Computed values

Task: estimate the DFT (PBE) result for the (112̄0) facet of ZnSiBi₂ (R3m, #160) (t_film = 6.8 Å).
Answer: surface energy 0.21 J/m²

Task: estimate the DFT (PBE) result for the (010) facet of TiPtSi (Pnma, #62) (t_film = 9.5 Å).
Answer: surface energy 2.24 J/m²